DFT results

crystal & case & theory & remark & result \\
\hline
freestanding (100)-oriented ZrO$_{2}$ thin film 6 cation layers thick, cut from the ferroelectric orthorhombic Pca2_1 phase & 2 Sm_Zr (top cation layer) + 1 V_O per 1×2 cell, cell area 51 Å², clean slab, polar axis ∥ [001] & one-shot HSE06 on r²SCAN+rVV10 orbitals and geometries & not checked against measurements; the doped film is only metastable; the k-mesh can miss a band edge; 4f levels left out & ionisation energy (face near the dopants) 6.94 eV; ionisation energy (far face) 8.35 eV; electron affinity (face near the dopants) 1.99 eV; electron affinity (far face) 3.40 eV; calculated band gap (counting any surface states) 5.0 eV \\
isolated slab with 6 metal-atom layers built from bulk P21/c ZrO$_{2}$ in the (001) orientation & 2×1 cell, bare, doped with 1 N for O and 1 F for O per 54 Å² cell, dopants in the outermost cation layer & r²SCAN+rVV10 & not checked against measurements; the k-mesh can miss a band edge & ionisation energy (face near the dopants) 7.56 eV; ionisation energy (far face) 7.85 eV; electron affinity (face near the dopants) 3.55 eV; electron affinity (far face) 3.84 eV; calculated band gap (counting any surface states) 4.0 eV \\
freestanding (001)-oriented Hf$_{0.5}$Zr$_{0.5}$O$_{2}$ thin film 4 cation layers thick, cut from the ferroelectric orthorhombic Pca2_1 phase & [001] polar axis, Hf and Zr on alternating atomic planes, H$_{2}$O adsorbed on both surfaces at 2 per 26 Å² each & one-shot HSE06 on r²SCAN+rVV10 orbitals and geometries & not checked against measurements; it may have no barrier to the lower form; sensitive to the arrangement of H; only metastable; the k-mesh can miss a band edge & ionisation energy (polarization's positive face) 5.32 eV; ionisation energy (polarization's negative face) 5.89 eV; electron affinity (polarization's positive face) 0.53 eV; electron affinity (polarization's negative face) 1.10 eV; calculated band gap (counting any surface states) 4.8 eV \\
freestanding (111)-oriented HfO$_{2}$ thin film 10 cation layers thick, cut from the ferroelectric orthorhombic Pca2_1 phase & polarization along c, 1 OH⁻ adsorbed on the positive surface and 1 H⁺ on the negative surface per 45 Å² cell & r²SCAN+rVV10 & not checked against measurements; sensitive to the arrangement of H; the k-mesh can miss a band edge & ionisation energy (polarization's positive face) 6.52 eV; ionisation energy (polarization's negative face) 5.68 eV; electron affinity (polarization's positive face) 2.40 eV; electron affinity (polarization's negative face) 1.56 eV; calculated band gap (counting any surface states) 4.1 eV \\
isolated slab with 6 metal-atom layers built from bulk P21/c HfO$_{2}$ in the (111) orientation & bare, 1 Ti_Hf per 49 Å² cell, dopants in the middle layers & r²SCAN+rVV10 & not checked against measurements; the k-mesh can miss a band edge & ionisation energy (face with the higher vacuum level) 7.18 eV; ionisation energy (face with the lower vacuum level) 6.97 eV; electron affinity (face with the higher vacuum level) 4.08 eV; electron affinity (face with the lower vacuum level) 3.88 eV; calculated band gap (counting any surface states) 3.1 eV \\
a free-standing (101) film of 6 cation layers cut from tetragonal (P42/nmc) Hf0.5Zr0.5O2 & indexed on a 3.6 × 3.6 × 5.2 Å cell, Hf and Zr in alternate planes, bare, doped with 1 La for Hf and 1 F for O per 45 Å² cell, dopants in the second cation layer & r²SCAN+rVV10 & not checked against measurements; includes a move of the F to the surface; the k-mesh can miss a band edge & ionisation energy (face near the dopants) 6.98 eV; ionisation energy (far face) 7.15 eV; electron affinity (face near the dopants) 2.73 eV; electron affinity (far face) 2.90 eV; calculated band gap (counting any surface states) 4.2 eV \\
isolated slab with 6 metal-atom layers built from bulk P21/c ZrO$_{2}$ in the ($\bar{1}$11) orientation & 2 Zr replaced by Dy in the middle of the film, with 1 O vacancy, per 44 Å² cell, no adsorbates & one-shot HSE06 on r²SCAN+rVV10 orbitals and geometries & not checked against measurements; the k-mesh can miss a band edge; 4f levels left out & ionisation energy (face with the higher vacuum level) 7.61 eV; ionisation energy (face with the lower vacuum level) 7.22 eV; electron affinity (face with the higher vacuum level) 2.89 eV; electron affinity (face with the lower vacuum level) 2.50 eV; calculated band gap (counting any surface states) 4.7 eV \\
freestanding anatase (I41/amd) TiO$_{2}$ (101) slab with 6 cation layers & 2×1, bare, 1 Ce for Ti per cell (39 Å²), dopants in the topmost cation layer & r²SCAN+rVV10 & not checked against measurements; the k-mesh can miss a band edge & ionisation energy (face near the dopants) 6.21 eV; ionisation energy (far face) 7.69 eV; electron affinity (face near the dopants) 3.96 eV; electron affinity (far face) 5.43 eV; calculated band gap (counting any surface states) 2.2 eV \\
free-standing (001) slab of antipolar orthorhombic (Pbca) Hf$_{0.5}$Zr$_{0.5}$O$_{2}$ with 6 cation layers & orientation indexed in a 10.0 × 5.2 × 5.1 Å cell, Hf/Zr plane-by-plane ordering, bare, Y_Hf (2) with V_O (1) per 53 Å² cell, dopants in the middle of the film & r²SCAN+rVV10 & not checked against measurements; the k-mesh can miss a band edge & ionisation energy (face with the higher vacuum level) 7.05 eV; ionisation energy (face with the lower vacuum level) 6.55 eV; electron affinity (face with the higher vacuum level) 3.14 eV; electron affinity (face with the lower vacuum level) 2.65 eV; calculated band gap (counting any surface states) 3.9 eV \\
a free-standing (0001) film of 7 cation layers cut from wurtzite (P63mc) AlN & 2×2 cell, with 3 × (OH⁻ added on the positive face and H⁺ added on the negative face), doped with 1 In for Al per 33 Å² cell, dopants in the middle layers & r²SCAN+rVV10 & not checked against measurements; sensitive to the arrangement of H; the k-mesh can miss a band edge & ionisation energy (polarization's positive face) 5.38 eV; ionisation energy (polarization's negative face) 3.74 eV; electron affinity (polarization's positive face) 2.43 eV; electron affinity (polarization's negative face) 0.79 eV; calculated band gap (counting any surface states) 3.0 eV \\
a free-standing (001) film of 6 cation layers cut from θ (C2/m) Al2O3 & indexed on a 11.8 × 2.9 × 5.6 Å cell, in-plane lattice relaxed, with areas as cut, bare & r²SCAN+rVV10 & not checked against measurements; the k-mesh can miss a band edge & ionisation energy (mean of both faces) 8.62 eV; electron affinity (mean of both faces) 4.71 eV \\
freestanding (111)-oriented HfO$_{2}$ thin film 6 cation layers thick, cut from the ferroelectric orthorhombic Pca2_1 phase & c-axis polarization, 1×2 cell (90 Å²) containing 1 O vacancy and 2 Y in place of Hf, the dopants in the outermost cation plane on the P+ side, with 2 OH⁻ adsorbed on P+ and 2 H⁺ on P− & one-shot HSE06 on r²SCAN+rVV10 orbitals and geometries & not checked against measurements; sensitive to the arrangement of H; the k-mesh can miss a band edge & ionisation energy (polarization's positive face) 7.41 eV; ionisation energy (polarization's negative face) 7.05 eV; electron affinity (polarization's positive face) 1.43 eV; electron affinity (polarization's negative face) 1.07 eV; calculated band gap (counting any surface states) 6.0 eV \\
isolated slab with 6 metal-atom layers built from bulk P21/c ZrO$_{2}$ in the ($\bar{1}$11) orientation & bare, 1 Sn substituting Zr per 44 Å² of cell area, dopants in the subsurface cation layer & r²SCAN+rVV10 & not checked against measurements; the k-mesh can miss a band edge & ionisation energy (face near the dopants) 6.84 eV; ionisation energy (far face) 6.85 eV; electron affinity (face near the dopants) 3.08 eV; electron affinity (far face) 3.09 eV; calculated band gap (counting any surface states) 3.8 eV \\
(100)-cut slab of alpha-PbO$_{2}$-type SnO$_{2}$ (Pbcn) with 2 cationic layers and vacuum on both sides & hkl relative to a 4.7 Å × 5.7 Å × 5.2 Å cell, unpassivated & one-shot HSE06 on r²SCAN+rVV10 orbitals and geometries & not checked against measurements; the k-mesh can miss a band edge & ionisation energy (mean of both faces) 9.08 eV; electron affinity (mean of both faces) 6.13 eV; calculated band gap (counting any surface states) 2.9 eV \\
a free-standing (111) film of 6 cation layers cut from polar orthorhombic (Pca21) Hf0.5Zr0.5O2 & polar axis c, Hf and Zr in alternate planes, with 1 × (OH⁻ added on the positive face and H⁺ added on the negative face), doped with 1 Si for Hf per 45 Å² cell, dopants in the outermost cation layer at the polarization's positive face & one-shot HSE06 on r²SCAN+rVV10 orbitals and geometries & not checked against measurements; sensitive to the arrangement of H; the k-mesh can miss a band edge & ionisation energy (polarization's positive face) 7.39 eV; ionisation energy (polarization's negative face) 7.03 eV; electron affinity (polarization's positive face) 1.81 eV; electron affinity (polarization's negative face) 1.45 eV; calculated band gap (counting any surface states) 5.6 eV \\
isolated slab with 6 metal-atom layers built from bulk P21/c Hf$_{0.5}$Zr$_{0.5}$O$_{2}$ in the ($\bar{1}$11) orientation & Hf/Zr alternating plane by plane, clean surfaces, 1 substitutional Ca at Hf sites with 1 O vacancy in a 44 Å² lateral cell, dopants in the surface cation layer & one-shot HSE06 on r²SCAN+rVV10 orbitals and geometries & not checked against measurements; the k-mesh can miss a band edge & ionisation energy (face near the dopants) 6.74 eV; ionisation energy (far face) 7.58 eV; electron affinity (face near the dopants) 1.59 eV; electron affinity (far face) 2.44 eV; calculated band gap (counting any surface states) 5.1 eV \\